Computed values

monoclinic TiIrTe₄ [P2/m] | r2SCAN+rVV10 | quadrupole coupling size (Ir) 260 MHz | highest NQR line (Ir) 130 MHz
Ba2Sn3O8 [C2/m], La on Ba's site, in the growth that favours it most | r2SCAN with HSE06 band edges (remark: further charges may be stable) | formation energy with Fermi level in mid gap -0.66 eV
rhombohedral Ir₂Pd₃ [R3̄m], 193Ir Mössbauer effect | r2SCAN meta-GGA | quadrupole splitting (Ir) 0.75 mm/s | field gradient Vzz (Ir) 4.84 ×10²¹ V/m² | field gradient's asymmetry (Ir) 0.00
orthorhombic CoPt₆Ge [Fmmm] | r2SCAN+SOC | orbital moments (spins along b, Co) 0.075 μB | orbital moments (spins along c, Co) 0.030 μB
tetragonal Hf₄MoIr₃ [I4/mmm] | r2SCAN meta-GGA | field gradient Vzz (Hf) -2.87 ×10²¹ V/m² | field gradient's asymmetry (Hf) 0.64 | quadrupole coupling size (Hf) 234 MHz | highest NQR line (Hf) 48.0 MHz
hexagonal Mg₃PdAu₂Ga₃ [P6̄2m] | r2SCAN meta-GGA | field gradient Vzz (Au) 25.4 ×10²¹ V/m² | field gradient's asymmetry (Au) 0.00 | quadrupole coupling size (Au) 336 MHz | highest NQR line (Au) 168 MHz
trigonal Zn₅Se₄S [P3m1], electron carriers | HSE06+SOC | Seebeck coefficient at 300 K (doping 1e+18 per cm³) -256 μV/K | Seebeck coefficient at 300 K (doping 1e+19 per cm³) -93 μV/K | Seebeck coefficient at 300 K (doping 1e+20 per cm³) -26 μV/K
RbClO4 [Pnma], holes | r2SCAN+SOC (remark: The holes are so heavy that they may hop rather than move in bands, which the calculation assumes) | highest power factor over relaxation time (300 K) 6.7 ×10¹⁰ W/(m K² s) | highest power factor over relaxation time (600 K) 6.5 ×10¹⁰ W/(m K² s) | highest power factor over relaxation time (900 K) 5.6 ×10¹⁰ W/(m K² s)
cubic Cu₆InO₈ [Fm3̄m] | HSE06 hybrid DFT | sizes of the largest moments within atomic spheres (Cu) 0.71 μB | sizes of the largest moments within atomic spheres (O) 0.18 μB
tetragonal BaRhAuP [P4/nmm], 197Au Mössbauer effect | r2SCAN meta-GGA | quadrupole splitting (Au) 4.49 mm/s | field gradient Vzz (Au) 42.3 ×10²¹ V/m² | field gradient's asymmetry (Au) 0.00
rhombohedral HfNb₂Au₆ [R3̄m], 197Au Mössbauer effect | r2SCAN meta-GGA | quadrupole splitting (Au) 1.86 mm/s | field gradient Vzz (Au) 17.4 ×10²¹ V/m² | field gradient's asymmetry (Au) 0.27
β-gallia [C2/m], vacancy on the O sublattice adjacent to substitutional Ge on the Ga site (V_O–Ge_Ga) | HSE06 hybrid DFT (remark: Ge_Ga–v_O(+3) is lower with its parts further apart) | transition level above valence band (+3/+1) 2.16 eV | transition level below conduction band (+3/+1) 2.03 eV
orthorhombic Ti₄AuIn [Cmmm], 197Au Mössbauer effect | r2SCAN meta-GGA | quadrupole splitting (Au) -3.22 mm/s | field gradient Vzz (Au) -30.3 ×10²¹ V/m² | field gradient's asymmetry (Au) 0.00
triclinic BaTi₁₀O₂₀ [P1̄] | r2SCAN+U shifted to the HSE06 gap | direct absorption at 589 nm 6.0 per μm
hexagonal W₃Te₂Se₄ [P6̄m2], positive charge carriers (holes) | HSE06+SOC | highest power factor over relaxation time (with a coefficient of at least 100 microvolt per K, 600 K) 4.4 ×10¹⁰ W/(m K² s)
rhombohedral Cs₂Cd(SeO₃)₂ [R3̄m], positive charge carriers (holes) | HSE06+SOC (remark: The holes are so heavy that they may hop rather than move in bands, which the calculation assumes) | Seebeck coefficient at 600 K (doping 1e+18 per cm³) 862 μV/K | Seebeck coefficient at 600 K (doping 1e+19 per cm³) 664 μV/K | Seebeck coefficient at 600 K (doping 1e+20 per cm³) 465 μV/K | Seebeck coefficient at 600 K (doping 1e+21 per cm³) 265 μV/K
Bi2Se3 on MoSe2 | r2SCAN+rVV10 | interface dipole 0.049 eV
paraelectric antimony sulfide iodide [Pnma] | HSE06+SOC | undoped carriers of each sign (900 K) 9.1e+14 per cm³
orthorhombic URuSi [Pnma] | r2SCAN meta-GGA | field gradient Vzz (Ru) 3.20 ×10²¹ V/m² | field gradient's asymmetry (Ru) 0.50 | quadrupole coupling size (Ru) 35.6 MHz | highest NQR line (Ru) 10.2 MHz | field gradient Vzz (Si) 1.67 ×10²¹ V/m² | field gradient's asymmetry (Si) 0.88
cubic Fr₂CoCl₆ [Fm3̄m] | r2SCAN+U+rVV10 | mean Bader charge (Fr) 0.89 e | mean Bader charge (Co) 1.31 e | mean Bader charge (Cl) -0.51 e
monoclinic Ti₂Pd₆Au [C2/m] | r2SCAN meta-GGA | field gradient Vzz (Au) -22.2 ×10²¹ V/m² | field gradient's asymmetry (Au) 0.32
rhombohedral Y₂Ru₃Ga [R3̄m] | r2SCAN+SOC | magnetic anisotropy constant 0.45 MJ/m³ | magnetic anisotropy energy 0.10 meV per magnetic atom | magnetic anisotropy field 5.2 T | magnetic hardness parameter 3.45 | bound on the energy product 9 kJ/m³
Bi(0001) on SrO(001) (rock salt structure) | r2SCAN+rVV10 | spacing 3.11 Å
tetragonal lanthanum diselenide [P4/nmm], electron carriers | r2SCAN+SOC (remark: The undoped crystal's own electrons and holes change the coefficient by 10 μV/K or more up to 10²¹ per cm³ at 300 K, up to 10²¹ at 600 K and up to 10²¹ at 900 K, and the second set's often at heavier doping and lower temperature too. Those values, of which some even have their sign reversed, hang on the overlap, and on giving electrons and holes the same relaxation time. r2SCAN can close a real gap) | Seebeck coefficient at 300 K (doping 1e+18 per cm³) 1 μV/K | Seebeck coefficient at 300 K (doping 1e+19 per cm³) 1 μV/K | Seebeck coefficient at 300 K (doping 1e+20 per cm³) 1 μV/K